Calculated properties

We ran rev-vdW-DF2 on a 180°-twisted PtSe$_{2}$ bilayer shifted halfway from AbC AcB to AbC BaC stacking (notation starts at the bottom, capitals mark anions, charge added by symmetric dual gating, carriers thermalized at 300 K, structure kept fixed) (remark: not checked against measurements) and found that its electronic free energy relative to AbC AcB stacking with 3×10¹³ electrons per cm² is 29.37 meV per unit cell.